| formula | symmetry | case | method | transverse speed of sound in a polycrystal [km/s] | elastic Debye temperature [K] | experiment |
|---|---|---|---|---|---|---|
| AlIn₂N₃ | #119 | - | LDA | 3.268 | 458.5 | - |
| ZrPb₂GeO₆ | #38 | - | r²SCAN+rVV10 | 2.428 | 339.3 | - |
| rock-salt aluminium nitride | - | - | PBE | 7.373 | 1187 | AlN (P63mc): Debye temperature = 970 K (300 K); AlN (wurtzite, P63mc): transverse speed of sound = 6333 m/s |
| SnSi₇C₈ | #156 | - | GFN1-xTB (tight binding) | 5.829 | 852.1 | - |
| AlGaInP₃ | #186 | - | r²SCAN | 3.432 | 404.8 | - |
| Ba2ZrGeO6 | Amm2 | on the lattice of Pb2ZrGeO6 | PBEsol | 3.419 | 475.1 | - |
| wurtzite gallium monoarsenide | #186 | - | PET-MAD-S 1.6 (machine-learned potential) | 2.768 | 322.1 | GaAs (F-43m): transverse speed of sound = 3.35 km/s (single crystal, 300 K, piezoelectrically active shear mode); GaAs (cubic, F-43m): Debye temperature = 344 K |
| wurtzite aluminum monophosphide | - | - | WC | 4.336 | 525.8 | AlP (F-43m): Debye temperature = 687 K (300 K) |